DFT results

| formula | space group | theory | calculated excess of the smallest direct bandgap over the fundamental bandgap at the DD-RSH-CAM level [eV] |
|---|---|---|---|
| orthorhombic MgIn2Se4 | Imma | DD-RSH-CAM with spin-orbit coupling | 0.02 |
| tetragonal CdGa2GeN4 | I-42m | DD-RSH-CAM with spin-orbit coupling | 0.00 |
| Cs4Li4Cu2Ga2Se5S3 | P1 | DD-RSH-CAM with spin-orbit coupling | 0.00 |
| monoclinic LiBTeO5 | P2_1/c | DD-RSH-CAM with spin-orbit coupling | 0.00 |
| YCuTe2 | P3m1 | DD-RSH-CAM with spin-orbit coupling | 1.02 |
| rhombohedral Sr3Mg5Se8 | R-3m | DD-RSH-CAM with spin-orbit coupling | 0.13 |
| BeSiAs2 | Pmc21 | DD-RSH-CAM with spin-orbit coupling | 0.33 |
| orthorhombic AlAsO4 | Cmmm | DD-RSH-CAM with spin-orbit coupling | 0.00 |
| HgVO3 | P-1 | DD-RSH-CAM with spin-orbit coupling | 0.25 |
| monoclinic Zn3Be4O7 | P2_1 | DD-RSH-CAM with spin-orbit coupling | 0.00 |
| tetragonal La4Pd2ThTe8 | I-4 | DD-RSH-CAM with spin-orbit coupling | 0.00 |
| cubic Y3ScS6 | Ia-3 | DD-RSH-CAM with spin-orbit coupling | 0.00 |
| monoclinic ZnIn4Al2SiP8 | P2 | DD-RSH-CAM with spin-orbit coupling | 0.00 |
| cubic Zr2Ru3OsSi2 | Pn-3m | DD-RSH-CAM with spin-orbit coupling | 0.00 |
| Ca2WTeO8 | Pnc2 | DD-RSH-CAM with spin-orbit coupling | 0.00 |
| rhombohedral LiCa2ZnAsTe2 | R3m | DD-RSH-CAM with spin-orbit coupling | 0.00 |